Simulation summary

Compound & Symmetry & System & Functional & Result \\
\hline
Al1 Cd2 Cu1 Se4 & #121 & light: lamp, lifetime: 1, gap: HSE06, bands: semilocal & a photovoltaic cell's simulation (drift-diffusion, with HSE06's gap and AMSET on r2SCAN's bands) & PV cell efficiency (lamp illumination) 26.4 %; PV cell open circuit voltage under lamp irradiation 0.80 V; I$_{sc}$ per watt of incident lamp light 441 mA/W; fill factor (FF) under the lamp 75 % \\
chalcopyrite CdSiAs$_{2}$ & #122 & light: lamp, lifetime: 1, gap: G0W0, bands: semilocal & a photovoltaic cell's simulation (drift-diffusion, with G0W0's gap and AMSET on r2SCAN's bands) & PV cell efficiency (lamp illumination) 21.4 %; PV cell open circuit voltage under lamp irradiation 0.61 V; I$_{sc}$ per watt of incident lamp light 471 mA/W; fill factor (FF) under the lamp 74 % \\
chalcopyrite LiInTe$_{2}$ & - & light: lamp, lifetime: 1, gap: HSE06, bands: semilocal & a photovoltaic cell's simulation (drift-diffusion, with HSE06's gap and AMSET on r2SCAN's bands) & PV cell efficiency (lamp illumination) 16.2 %; PV cell open circuit voltage under lamp irradiation 1.09 V; I$_{sc}$ per watt of incident lamp light 185 mA/W; fill factor (FF) under the lamp 81 % \\
Al1 As3 Ga2 & #44 & light: lamp, lifetime: 1, gap: HSE06, bands: semilocal & a photovoltaic cell's simulation (drift-diffusion, with HSE06's gap and AMSET on r2SCAN's bands) & PV cell efficiency (lamp illumination) 31.1 %; PV cell open circuit voltage under lamp irradiation 0.86 V; I$_{sc}$ per watt of incident lamp light 458 mA/W; fill factor (FF) under the lamp 79 % \\
Ge1 Pb1 S8 Sn6 & #146 & light: lamp, lifetime: 1, gap: HSE06, bands: semilocal & a photovoltaic cell's simulation (drift-diffusion, with HSE06's gap and AMSET on r2SCAN's bands) & PV cell efficiency (lamp illumination) 9 %; PV cell open circuit voltage under lamp irradiation 0.33 V; I$_{sc}$ per watt of incident lamp light 443 mA/W; fill factor (FF) under the lamp 62 % \\
As1 O1 Y1 Zn1 & #129 & light: lamp, lifetime: 1, gap: HSE06, bands: semilocal & a photovoltaic cell's simulation (drift-diffusion, with HSE06's gap and AMSET on r2SCAN's bands) & PV cell efficiency (lamp illumination) 4.6 %; PV cell open circuit voltage under lamp irradiation 0.64 V; I$_{sc}$ per watt of incident lamp light 101 mA/W; fill factor (FF) under the lamp 71 % \\
Cd2 Mg1 Te4 Zn1 & #121 & light: lamp, lifetime: 1, gap: HSE06, bands: semilocal & a photovoltaic cell's simulation (drift-diffusion, with HSE06's gap and AMSET on r2SCAN's bands) & PV cell efficiency (lamp illumination) 29.8 %; PV cell open circuit voltage under lamp irradiation 0.90 V; I$_{sc}$ per watt of incident lamp light 420 mA/W; fill factor (FF) under the lamp 79 % \\
LiCd2InTe4 & I-42m & - & a photovoltaic cell's simulation (drift-diffusion, with HSE06's gap and AMSET on r2SCAN's bands) & PV cell efficiency (lamp illumination) 28.5 %; fill factor (FF) under the lamp 78 %; I$_{sc}$ per watt of incident lamp light 444 mA/W; PV cell open circuit voltage under lamp irradiation 0.82 V \\